First-principles data

| crystal | space group | theory | remark | result |
|---|---|---|---|---|
| Ti5W4O12(PO4)7 | P1, #1 | r2SCAN+U | the magnetic order is undecided | largest atomic magnetic moment 0.74 Bohr magnetons; magnetization 0.02 T; E(lowest non-FM order) − E(FM) 0.0 meV per magnetic atom |
| Na11Nb4O16 | C2/m, #12 | DFT (r2SCAN) | the magnetic order is undecided | net magnetic moment μ 0.03 μ_B/atom |
| Na2ScIO6 | R-3, #148 | DFT (r2SCAN) | - | computed band gap 3.08 eV |
| PdAuRe2N4 | Pmma, #51 | r2SCAN, harmonic | - | lowest zone-center optical phonon frequency from r2SCAN (imaginary modes shown as negative) 52 cm-1; max. phonon frequency at q = 0 (r2SCAN, without NAC) 869 cm-1; lowest r2SCAN phonon frequency at zone-boundary points q = G/2 (negative if imaginary) 31 cm-1; phonon ω_min (r2SCAN, negative if imaginary, else 0) 0 cm-1; maximum phonon wavenumber at the r2SCAN level 869 cm-1; ⟨ω_ph⟩ (r2SCAN) 417 cm-1 |